First-principles data

Compound	Case	Theory	Remark	¹⁷O quadrupole coupling C_Q (eQV_zz/h) [MHz]
low-density a-InGaZnO$_4$ (ρ = 5.24 g/cm³)	O atom (bonded to 1 In, 2 Ga and 1 Zn at 1.85 to 2.36 Å), defect-free, quenched sample 3	r²SCAN with semicore states	such values missed their lab check; a learned potential made the glass	-3.08